Computed values

Crystal	Method	Remark	Result
GaAsP (56.25% P)/InGaP (18.75% In) heterojunction, pseudomorphic on GaAs₀.₅₆₂₅P₀.₄₃₇₅(001)	HSE06 with spin–orbit coupling	-	conduction band offset of In₀.₁₈₇₅Ga₀.₈₁₂₅P with respect to GaAs₀.₄₃₇₅P₀.₅₆₂₅ -0.077 eV; valence band offset of GaAs₀.₄₃₇₅P₀.₅₆₂₅ with respect to In₀.₁₈₇₅Ga₀.₈₁₂₅P 0.221 eV; calculated energy gap of GaAs₀.₄₃₇₅P₀.₅₆₂₅ 1.963 eV; calculated energy gap of In₀.₁₈₇₅Ga₀.₈₁₂₅P 2.108 eV
GaP/AlGaP (75% Al) heterojunction, pseudomorphic on Al₀.₉₃₇₅Ga₀.₀₆₂₅P(001)	HSE06 with spin–orbit coupling	-	conduction band offset of Al₀.₇₅Ga₀.₂₅P with respect to GaP -0.393 eV; valence band offset of GaP with respect to Al₀.₇₅Ga₀.₂₅P 0.472 eV; calculated energy gap of GaP 2.152 eV; calculated energy gap of Al₀.₇₅Ga₀.₂₅P 2.231 eV
La₀.₅Bi₀.₅Sc₀.₅Lu₀.₅O₃/Ba₀.₅Pb₀.₅ZrO₃ heterojunction, pseudomorphic on La₀.₅Bi₀.₅Sc₀.₅Lu₀.₅O₃(001)	a dielectric-dependent hybrid with spin–orbit coupling	this method failed a lab check: barrier for electrons	conduction band offset of Ba₀.₅Pb₀.₅ZrO₃ with respect to La₀.₅Bi₀.₅Sc₀.₅Lu₀.₅O₃ 0.052 eV
Al₀.₄₃₇₅Ga₀.₅₆₂₅As₀.₅Sb₀.₅/In₀.₅Al₀.₁₈₇₅Ga₀.₃₁₂₅As heterojunction, pseudomorphic on InP(001)	HSE06 with spin–orbit coupling	-	conduction band offset of In₀.₅Al₀.₁₈₇₅Ga₀.₃₁₂₅As with respect to Al₀.₄₃₇₅Ga₀.₅₆₂₅As₀.₅Sb₀.₅ -0.712 eV; valence band offset of Al₀.₄₃₇₅Ga₀.₅₆₂₅As₀.₅Sb₀.₅ with respect to In₀.₅Al₀.₁₈₇₅Ga₀.₃₁₂₅As 0.300 eV; calculated energy gap of Al₀.₄₃₇₅Ga₀.₅₆₂₅As₀.₅Sb₀.₅ 1.342 eV; calculated energy gap of In₀.₅Al₀.₁₈₇₅Ga₀.₃₁₂₅As 0.931 eV
SiGe (37.5% Ge)/Ge heterojunction, pseudomorphic on Si(001)	HSE06 with spin–orbit coupling	-	conduction band offset of Ge with respect to Si₀.₆₂₅Ge₀.₃₇₅ 0.269 eV; valence band offset of Si₀.₆₂₅Ge₀.₃₇₅ with respect to Ge -0.670 eV; calculated energy gap of Si₀.₆₂₅Ge₀.₃₇₅ 0.856 eV; calculated energy gap of Ge 0.455 eV
Hg₀.₅Zn₀.₅S₀.₅Se₀.₅/ZnSe heterojunction, pseudomorphic on ZnSe(001)	HSE06 with spin–orbit coupling	-	conduction band offset of ZnSe with respect to Hg₀.₅Zn₀.₅S₀.₅Se₀.₅ 1.091 eV; valence band offset of Hg₀.₅Zn₀.₅S₀.₅Se₀.₅ with respect to ZnSe 0.080 eV; calculated energy gap of Hg₀.₅Zn₀.₅S₀.₅Se₀.₅ 1.152 eV; calculated energy gap of ZnSe 2.323 eV
β-In0.25Ga1.75O3/β-AlIn0.5Ga0.5O3 on β-Ga2O3(010)	a dielectric-dependent hybrid with spin–orbit coupling	-	conduction band offset of β-AlIn₀.₅Ga₀.₅O₃ with respect to β-In₀.₂₅Ga₁.₇₅O₃ 0.261 eV; calculated energy gap of β-In₀.₂₅Ga₁.₇₅O₃ 4.846 eV; calculated energy gap of β-AlIn₀.₅Ga₀.₅O₃ 5.138 eV
GaSb/InAlAs (75% In) heterojunction, pseudomorphic on InAs(001)	HSE06 with spin–orbit coupling	-	conduction band offset of In₀.₇₅Al₀.₂₅As with respect to GaSb -0.594 eV; valence band offset of GaSb with respect to In₀.₇₅Al₀.₂₅As 0.657 eV; calculated energy gap of GaSb 0.610 eV; calculated energy gap of In₀.₇₅Al₀.₂₅As 0.674 eV
KNbO3/SrZrO3 on PrScO3(001)	a dielectric-dependent hybrid with spin–orbit coupling	this method failed a lab check: barrier for electrons	conduction band offset of SrZrO₃ with respect to KNbO₃ 2.482 eV
SiGe (46.875% Ge)/SiGe (68.75% Ge) heterojunction, pseudomorphic on Ge(001)	HSE06 with spin–orbit coupling	-	conduction band offset of Si₀.₃₁₂₅Ge₀.₆₈₇₅ with respect to Si₀.₅₃₁₂₅Ge₀.₄₆₈₇₅ 0.221 eV; valence band offset of Si₀.₅₃₁₂₅Ge₀.₄₆₈₇₅ with respect to Si₀.₃₁₂₅Ge₀.₆₈₇₅ -0.114 eV; calculated energy gap of Si₀.₅₃₁₂₅Ge₀.₄₆₈₇₅ 0.646 eV; calculated energy gap of Si₀.₃₁₂₅Ge₀.₆₈₇₅ 0.753 eV
GaAs/InGaP (6.25% In) heterojunction, pseudomorphic on GaAs(001)	HSE06 with spin–orbit coupling	-	conduction band offset of In₀.₀₆₂₅Ga₀.₉₃₇₅P with respect to GaAs 0.075 eV; valence band offset of GaAs with respect to In₀.₀₆₂₅Ga₀.₉₃₇₅P 0.290 eV; calculated energy gap of GaAs 1.304 eV; calculated energy gap of In₀.₀₆₂₅Ga₀.₉₃₇₅P 1.669 eV
In₀.₃₇₅Ga₀.₆₂₅As₀.₄₃₇₅P₀.₅₆₂₅/InAlP (75% In) heterojunction, pseudomorphic on GaAs(001)	HSE06 with spin–orbit coupling	-	conduction band offset of In₀.₇₅Al₀.₂₅P with respect to In₀.₃₇₅Ga₀.₆₂₅As₀.₄₃₇₅P₀.₅₆₂₅ 0.211 eV; valence band offset of In₀.₃₇₅Ga₀.₆₂₅As₀.₄₃₇₅P₀.₅₆₂₅ with respect to In₀.₇₅Al₀.₂₅P 0.316 eV; calculated energy gap of In₀.₃₇₅Ga₀.₆₂₅As₀.₄₃₇₅P₀.₅₆₂₅ 1.476 eV; calculated energy gap of In₀.₇₅Al₀.₂₅P 2.002 eV
NaNbO3/PbGeO3 on PbGeO3(001)	a dielectric-dependent hybrid with spin–orbit coupling	this method failed a lab check: barrier for electrons	conduction band offset of PbGeO₃ with respect to NaNbO₃ -1.712 eV
Mg0.3125Zn0.6875O/ZnO on GaN(0001)	HSE06 with spin–orbit coupling	-	conduction band offset of ZnO with respect to Mg₀.₃₁₂₅Zn₀.₆₈₇₅O -0.439 eV; calculated energy gap of Mg₀.₃₁₂₅Zn₀.₆₈₇₅O 3.141 eV; calculated energy gap of ZnO 2.459 eV
In0.375Al0.625As/GaAs0.5Sb0.5 on InP(001)	HSE06 with spin–orbit coupling	-	conduction band offset of GaAs₀.₅Sb₀.₅ with respect to In₀.₃₇₅Al₀.₆₂₅As -0.186 eV; valence band offset of In₀.₃₇₅Al₀.₆₂₅As with respect to GaAs₀.₅Sb₀.₅ -0.684 eV; calculated energy gap of In₀.₃₇₅Al₀.₆₂₅As 1.611 eV; calculated energy gap of GaAs₀.₅Sb₀.₅ 0.741 eV
LaAl₀.₂₅In₀.₇₅O₃/AgTaO₃ heterojunction, pseudomorphic on LaAl₀.₂₅In₀.₇₅O₃(001)	a dielectric-dependent hybrid with spin–orbit coupling	this method failed a lab check: barrier for electrons	conduction band offset of AgTaO₃ with respect to LaAl₀.₂₅In₀.₇₅O₃ -1.558 eV
In₀.₃₁₂₅Al₀.₆₈₇₅As₀.₃₁₂₅Sb₀.₆₈₇₅/InGaAs (68.75% In) heterojunction, pseudomorphic on Al₀.₈₇₅Ga₀.₁₂₅Sb(001)	HSE06 with spin–orbit coupling	-	conduction band offset of In₀.₆₈₇₅Ga₀.₃₁₂₅As with respect to In₀.₃₁₂₅Al₀.₆₈₇₅As₀.₃₁₂₅Sb₀.₆₈₇₅ -1.250 eV; valence band offset of In₀.₃₁₂₅Al₀.₆₈₇₅As₀.₃₁₂₅Sb₀.₆₈₇₅ with respect to In₀.₆₈₇₅Ga₀.₃₁₂₅As 0.032 eV; calculated energy gap of In₀.₃₁₂₅Al₀.₆₈₇₅As₀.₃₁₂₅Sb₀.₆₈₇₅ 1.280 eV; calculated energy gap of In₀.₆₈₇₅Ga₀.₃₁₂₅As 0.061 eV
In₀.₂₅Al₀.₇₅As₀.₈₇₅Sb₀.₁₂₅/InAs heterojunction, pseudomorphic on InP(001)	HSE06 with spin–orbit coupling	-	conduction band offset of InAs with respect to In₀.₂₅Al₀.₇₅As₀.₈₇₅Sb₀.₁₂₅ -1.011 eV; valence band offset of In₀.₂₅Al₀.₇₅As₀.₈₇₅Sb₀.₁₂₅ with respect to InAs -0.325 eV; calculated energy gap of In₀.₂₅Al₀.₇₅As₀.₈₇₅Sb₀.₁₂₅ 1.655 eV; calculated energy gap of InAs 0.319 eV
AlGaN (12.5% Al)/AlGaN (56.25% Al) heterojunction, pseudomorphic on GaN(101̄0)	HSE06 with spin–orbit coupling	-	conduction band offset of Al₀.₅₆₂₅Ga₀.₄₃₇₅N with respect to Al₀.₁₂₅Ga₀.₈₇₅N 0.433 eV; calculated energy gap of Al₀.₁₂₅Ga₀.₈₇₅N 3.418 eV; calculated energy gap of Al₀.₅₆₂₅Ga₀.₄₃₇₅N 4.117 eV
In₀.₁₂₅Al₀.₃₇₅Ga₀.₅P/InGaP (6.25% In) heterojunction, pseudomorphic on AlAs₀.₃₁₂₅P₀.₆₈₇₅(001)	HSE06 with spin–orbit coupling	-	conduction band offset of In₀.₀₆₂₅Ga₀.₉₃₇₅P with respect to In₀.₁₂₅Al₀.₃₇₅Ga₀.₅P 0.101 eV; valence band offset of In₀.₁₂₅Al₀.₃₇₅Ga₀.₅P with respect to In₀.₀₆₂₅Ga₀.₉₃₇₅P -0.215 eV; calculated energy gap of In₀.₁₂₅Al₀.₃₇₅Ga₀.₅P 2.148 eV; calculated energy gap of In₀.₀₆₂₅Ga₀.₉₃₇₅P 2.035 eV
GaSb/InAlAs (62.5% In) heterojunction, pseudomorphic on GaSb(110)	HSE06 with spin–orbit coupling	-	conduction band offset of In₀.₆₂₅Al₀.₃₇₅As with respect to GaSb -0.657 eV; valence band offset of GaSb with respect to In₀.₆₂₅Al₀.₃₇₅As 0.704 eV; calculated energy gap of GaSb 0.593 eV; calculated energy gap of In₀.₆₂₅Al₀.₃₇₅As 0.641 eV
Ge/InAlAs (12.5% In) heterojunction, pseudomorphic on Ge(110)	HSE06 with spin–orbit coupling	this method failed a lab check: barrier for electrons	conduction band offset of In₀.₁₂₅Al₀.₈₇₅As with respect to Ge 0.037 eV
InAlP (62.5% In)/Ge heterojunction, pseudomorphic on Ge(110)	HSE06 with spin–orbit coupling	this method failed a lab check: barrier for electrons	conduction band offset of Ge with respect to In₀.₆₂₅Al₀.₃₇₅P -0.195 eV
SiGe (37.5% Ge)/Si heterojunction, pseudomorphic on Si₀.₇₅Ge₀.₂₅(001)	HSE06 with spin–orbit coupling	-	conduction band offset of Si with respect to Si₀.₆₂₅Ge₀.₃₇₅ -0.284 eV; valence band offset of Si₀.₆₂₅Ge₀.₃₇₅ with respect to Si 0.269 eV; calculated energy gap of Si₀.₆₂₅Ge₀.₃₇₅ 0.976 eV; calculated energy gap of Si 0.961 eV